{"compound": "orthorhombic Mg₂GeO₄ (magnesium orthogermanate)", "space_group": "Fddd, orthorhombic", "method": "r2SCAN", "average Bader volume of Mg [Å³]": 5.1, "average Bader volume of Ge [Å³]": 7.6, "average Bader volume of O [Å³]": 15.0}
{"compound": "orthorhombic CuScY", "space_group": "Pnma, orthorhombic", "method": "r2SCAN", "average Bader volume of Y [Å³]": 18.9, "average Bader volume of Sc [Å³]": 14.4, "average Bader volume of Cu [Å³]": 33.6}
{"compound": "Sc4RhPd2Ag", "space_group": "R-3m", "method": "r2SCAN", "average Bader volume of Sc [Å³]": 11.0, "average Bader volume of Rh [Å³]": 25.4, "average Bader volume of Pd [Å³]": 25.3, "average Bader volume of Ag [Å³]": 24.5}
{"compound": "SrMg5Al2", "space_group": "Immm", "method": "r2SCAN", "average Bader volume of Sr [Å³]": 23.0, "average Bader volume of Mg [Å³]": 13.0, "average Bader volume of Al [Å³]": 56.7}
{"compound": "Y8IrPd2", "space_group": "C2/m", "method": "r2SCAN", "average Bader volume of Y [Å³]": 20.7, "average Bader volume of Ir [Å³]": 45.1, "average Bader volume of Pd [Å³]": 38.8}
{"compound": "TiRhSi2", "space_group": "Pnma", "method": "r2SCAN", "average Bader volume of Ti [Å³]": 10.2, "average Bader volume of Rh [Å³]": 18.1, "average Bader volume of Si [Å³]": 13.9}
{"compound": "tetragonal K₃O₄Re", "space_group": "I4̄2m, tetragonal", "method": "r2SCAN", "average Bader volume of K [Å³]": 19.8, "average Bader volume of Re [Å³]": 19.3, "average Bader volume of O [Å³]": 17.2}
{"compound": "monoclinic Ca₂N₂O₁₁Ti₆", "space_group": "Cm, monoclinic", "method": "r2SCAN", "average Bader volume of Ca [Å³]": 13.4, "average Bader volume of Ti [Å³]": 7.2, "average Bader volume of O [Å³]": 14.3, "average Bader volume of N [Å³]": 15.0}
{"compound": "orthorhombic GeLa₂Se", "space_group": "Pmmn, orthorhombic", "method": "r2SCAN+rVV10", "average Bader volume of La [Å³]": 23.8, "average Bader volume of Ge [Å³]": 36.7, "average Bader volume of Se [Å³]": 34.3}
{"compound": "tetragonal La₂Pt₄Si₃Zn", "space_group": "P4̄m2, tetragonal", "method": "r2SCAN", "average Bader volume of La [Å³]": 20.2, "average Bader volume of Pt [Å³]": 23.2, "average Bader volume of Zn [Å³]": 12.4, "average Bader volume of Si [Å³]": 13.0}
{"compound": "tetragonal AuCu₂GeS₄", "space_group": "I4̄2m, tetragonal", "method": "r2SCAN", "average Bader volume of Cu [Å³]": 13.3, "average Bader volume of Au [Å³]": 23.3, "average Bader volume of Ge [Å³]": 13.4, "average Bader volume of S [Å³]": 22.5}
{"compound": "orthorhombic Cu₅Ge₂", "space_group": "Cmcm, orthorhombic", "method": "r2SCAN", "average Bader volume of Cu [Å³]": 11.9, "average Bader volume of Ge [Å³]": 16.5}
{"compound": "triclinic C₂₈H₂₂Cl₂CuN₆O₂S₂", "space_group": "P1̄, triclinic", "method": "r2SCAN+rVV10", "average Bader volume of Cu [Å³]": 12.9, "average Bader volume of C [Å³]": 9.7, "average Bader volume of O [Å³]": 16.1, "average Bader volume of N [Å³]": 12.8, "average Bader volume of H [Å³]": 6.4, "average Bader volume of S [Å³]": 20.5}
{"compound": "monoclinic Au₇Ba₂Ga₂", "space_group": "C2/m, monoclinic", "method": "r2SCAN", "average Bader volume of Ba [Å³]": 27.0, "average Bader volume of Au [Å³]": 26.8, "average Bader volume of Ga [Å³]": 14.5}
{"compound": "orthorhombic AlPt₄Sc₂Si", "space_group": "Amm2, orthorhombic", "method": "r2SCAN", "average Bader volume of Sc [Å³]": 10.2, "average Bader volume of Pt [Å³]": 23.0, "average Bader volume of Al [Å³]": 5.6, "average Bader volume of Si [Å³]": 10.8}
{"compound": "CaZnVF6", "space_group": "P-31c", "method": "r2SCAN+U", "average Bader volume of Ca [Å³]": 12.0, "average Bader volume of Zn [Å³]": 8.5, "average Bader volume of V [Å³]": 10.4, "average Bader volume of F [Å³]": 14.7}
{"compound": "triclinic C₉H₁₂Br₂CuN₄O₃", "space_group": "P1̄, triclinic", "method": "r2SCAN+rVV10", "average Bader volume of Cu [Å³]": 11.2, "average Bader volume of C [Å³]": 8.1, "average Bader volume of O [Å³]": 15.1, "average Bader volume of N [Å³]": 13.0, "average Bader volume of H [Å³]": 4.6, "average Bader volume of Br [Å³]": 39.9}
{"compound": "TmFe4Si2", "space_group": "Pnnm", "method": "r2SCAN", "average Bader volume of Tm [Å³]": 14.3, "average Bader volume of Fe [Å³]": 12.6, "average Bader volume of Si [Å³]": 16.4}
{"compound": "C24H26N4S2", "space_group": "P-1", "method": "r2SCAN+rVV10", "average Bader volume of C [Å³]": 9.3, "average Bader volume of H [Å³]": 6.6, "average Bader volume of N [Å³]": 15.7, "average Bader volume of S [Å³]": 24.4}
{"compound": "PdPtAuZn", "space_group": "F-43m", "method": "r2SCAN", "average Bader volume of Pd [Å³]": 15.5, "average Bader volume of Pt [Å³]": 18.2, "average Bader volume of Au [Å³]": 16.8, "average Bader volume of Zn [Å³]": 11.0}
{"compound": "rhombohedral Ag₇Ga₂Sr₃", "space_group": "R3̄m, rhombohedral", "method": "r2SCAN", "average Bader volume of Sr [Å³]": 20.3, "average Bader volume of Ag [Å³]": 24.2, "average Bader volume of Ga [Å³]": 19.1}
{"compound": "orthorhombic Cu₅Ga₄Mg₂", "space_group": "Fmmm, orthorhombic", "method": "r2SCAN", "average Bader volume of Mg [Å³]": 7.0, "average Bader volume of Cu [Å³]": 16.8, "average Bader volume of Ga [Å³]": 19.0}
{"compound": "monoclinic Mg₅Ga₂ (pentamagnesium digallide)", "space_group": "C2/c, monoclinic", "method": "r2SCAN", "average Bader volume of Mg [Å³]": 9.0, "average Bader volume of Ga [Å³]": 50.8}
{"compound": "tetragonal AgAlLa₆", "space_group": "I4/mmm, tetragonal", "method": "r2SCAN", "average Bader volume of La [Å³]": 31.8, "average Bader volume of Ag [Å³]": 31.8, "average Bader volume of Al [Å³]": 30.4}
{"compound": "orthorhombic Ru₆ScY₅", "space_group": "Immm, orthorhombic", "method": "r2SCAN", "average Bader volume of Y [Å³]": 14.1, "average Bader volume of Sc [Å³]": 10.7, "average Bader volume of Ru [Å³]": 24.3}
{"compound": "tetragonal Al₂CaSe₄", "space_group": "P4/nbm, tetragonal", "method": "r2SCAN+rVV10", "average Bader volume of Ca [Å³]": 15.0, "average Bader volume of Al [Å³]": 5.9, "average Bader volume of Se [Å³]": 36.4}
{"compound": "trigonal F₆KTlZr", "space_group": "P3̄1c, trigonal", "method": "r2SCAN", "average Bader volume of K [Å³]": 20.6, "average Bader volume of Tl [Å³]": 33.5, "average Bader volume of Zr [Å³]": 9.9, "average Bader volume of F [Å³]": 18.3}
{"compound": "tetragonal Ag₆P₅Sr₂", "space_group": "I4/mmm, tetragonal", "method": "r2SCAN", "average Bader volume of Sr [Å³]": 18.3, "average Bader volume of Ag [Å³]": 19.1, "average Bader volume of P [Å³]": 21.1}
{"compound": "rhombohedral As₃PSe₃Y₈", "space_group": "R3̄m, rhombohedral", "method": "r2SCAN+rVV10", "average Bader volume of Y [Å³]": 18.5, "average Bader volume of As [Å³]": 33.6, "average Bader volume of P [Å³]": 30.5, "average Bader volume of Se [Å³]": 32.5}
{"compound": "monoclinic AsIrTe", "space_group": "P2₁/c, monoclinic", "method": "r2SCAN", "average Bader volume of Ir [Å³]": 19.6, "average Bader volume of As [Å³]": 18.3, "average Bader volume of Te [Å³]": 24.1}
{"compound": "orthorhombic LaRuSn₂", "space_group": "Cmcm, orthorhombic", "method": "r2SCAN", "average Bader volume of La [Å³]": 24.1, "average Bader volume of Ru [Å³]": 23.1, "average Bader volume of Sn [Å³]": 26.5}
{"compound": "Ni4Pd2Pt3", "space_group": "C2/m", "method": "r2SCAN", "average Bader volume of Ni [Å³]": 10.6, "average Bader volume of Pd [Å³]": 14.6, "average Bader volume of Pt [Å³]": 16.2}